Simulation summary

SnWO5 (I4mm), at 6 GPa by PBE → lattice parameter a 5.314 angstrom, lattice constant c 8.965 angstrom, ρ 5.019 g/cc, nearest-neighbor distance averaged over all atoms 1.851 angstrom, avg. NN distance at the Sn site (5 neighbors) 1.973 angstrom
CdHgZn2S4 (P3m1), +2.4% biaxial strain in the (0001) plane, other dimensions held by r2SCAN → computed lowest direct bandgap 1.137 eV
alpha-HNaO, -1% uniaxial strain parallel to [100] by WC (remark: doubtful) → hole eff. mass (directional harmonic avg.) 2.206 mₑ
hexagonal SeZn by r²SCAN+D3(BJ) → computed VBM–CBM gap 1.75 eV [experiment: band gap 2.8 eV (wurtzite)]
AlB7N8 (Cmm2, #35), -1.5% uniaxial strain parallel to [100] by GFN1-xTB (tight binding) (remark: doubtful) → electron effective mass 1.19 mₑ
BaLiO6V2 (P4/mmm, #123) by PBE+U → lattice parameter a 5.463 angstrom, lattice constant c 3.889 angstrom
MoTe4W (P-6m2, #187) by LDA → softest optical mode frequency at q = 0 (negative if unstable) 27.75 1/cm
PtS2Se2Zr, 2D form, in-plane strain: +1.5%, biaxial by r2SCAN → electron effective mass 0.39 mₑ